Calculated properties

A surface Hf atom (bonded to 6 O, and to F of the adsorbate; 2.4 Å below the adsorbate-free surface's top heavy atom) beside reacted HF (split into F (on Hf) and H (on O)) on hydroxylated monoclinic (-111) HfO2 with surface densities of 2.3 × 10¹⁴ cm⁻² terminal OH, 2.3 × 10¹⁴ cm⁻² bridging OH and 2.3 × 10¹⁴ cm⁻² H2O (adsorbed at an areal density of 0.76/nm²) was studied in r2SCAN ΔSCF on r2SCAN+rVV10 geometries (remark: its lab check passed, but had no case like this; other products may be lower; less sure for a transition metal in a compound), where its ΔE_B(Hf 4f7/2) relative to the substrate line equals 0.21 eV, its initial-state component of the Hf 4f7/2 binding energy shift with respect to the substrate line equals 0.07 eV and its Hf 4f7/2 core-level shift from the substrate line (final-state part only) equals 0.14 eV.